Calculated properties

Ba2 Cd2 Cu4 Hg1 Zn1 (space group C222)
functional: PET-MAD-S 1.6 (machine-learned potential)
bulk modulus B: 53 GPa

Al1 Nb1 Ni1 Ru1 (space group I-4m2), at 4 GPa
functional: HSE06
atomic volume: 13.6 A^3/atom

Cu1 Mg3 Ni2 Y6 (space group Cmmm)
functional: MACE-MPA-0 (machine-learned potential)
formation energy per atom: -0.22 eV per atom

Cd3 Hg3 S3 Se2 Te1 (space group Cm)
functional: PET-OMAD-S (machine-learned potential)
formation energy per atom: -0.35 eV per atom

Ba1 Ca1 Ga4 O8 (space group Imm2), at 20 GPa
functional: r²SCAN
distance from Ba to its farthest first-shell neighbor: 2.820 Å
relative change in volume ΔV/V0: -14.04 %

Mo3 Ta2 (space group I4/mmm), lattice fixed to that of W2Mo3
functional: LDA
calculated energy gap: 0.00 eV

Al3 As1 N1 P1 (space group Imm2)
functional: r²SCAN
conduction-band effective mass: 0.22 m_0

FeCo2PdN (space group P4/mmm), +2.25% shear strain between [110] and [001]
functional: PBEsol+DMFT
calculated energy gap: 0.00 eV

Ca1 Hf2 Pt2 (space group I4/mmm)
functional: r²SCAN
formation energy per atom: -0.95 eV per atom

Y2OSeF2 (space group R-3m)
functional: HSE06
calculated energy gap: 3.64 eV

H2 I1 Rb1 S1 (space group Pmma)
functional: HISS
calculated energy gap: 5.18 eV

In4 S3 Sb2 (space group P-3m1)
functional: HSE06+D3(BJ)
atomic volume: 23.7 A^3/atom

IrAg3 (space group Cmmm), on the lattice of IrRh3
functional: r²SCAN
DOS near EF (about ±0.2 eV): 0.560 states/eV per atom
Fermi velocity averaged over the Fermi surface: 5.140 10⁵ m/s
intraband plasma frequency ωp (isotropic average): 6.547 eV
direction-averaged ρλ: 8.057 10⁻¹⁶ Ω m²

Cu1 Ru3 Ti4 (space group Pmmm)
functional: MS0
DOS near EF (about ±0.2 eV): 0.583 states/eV per atom

cubic CdS (space group F-43m), (110)-plane biaxial strain: +0.5%
functional: PET-OMat-S (machine-learned potential)
strain-induced change in total energy: 0.358 meV atom⁻¹
mean in-plane normal stress in the tension-positive convention: 0.435 GPa

Cu2HfSTe2 (space group C2/m)
functional: r²SCAN
wavenumber of the lowest-lying optical phonon at the Brillouin zone centre (negative if imaginary): 38.34 cm⁻¹
average κL at 300 K: 2.925 W m-1 K-1
isotropic average of the lattice thermal conductivity tensor at 300 K in the absence of isotopic disorder: 2.949 W m-1 K-1

YIn2ScN4 (space group Pm)
functional: r²SCAN
atomic volume: 15.8 A^3/atom

In1 Mn1 (space group P6/mmm)
functional: HSE06
atomic volume: 22.7 A^3/atom

In4 N2 P1 Sb1 (space group Cm)
functional: HSE06
formation energy per atom: 0.23 eV per atom

I2 O2 Pb2 Sr1 (space group C2/m)
functional: rVV10
remark: without LO-TO splitting
top zone-centre optical mode: 395 cm⁻¹

Ga3AlP4 (space group P-43m)
functional: CAM-B3LYP
calculated energy gap: 4.95 eV

Cs2GeP2 (space group Ibam)
functional: r²SCAN
conduction-band effective mass: 0.88 m_0

Ta4SbAs7 (space group P1)
functional: r²SCAN
formation energy per atom: -0.48 eV per atom

berndtite (SnS2) (space group P-3m1)
functional: LDA (VWN)
calculated energy gap: 1.24 eV
experiment: band gap = 2.2 eV (298 K, direct)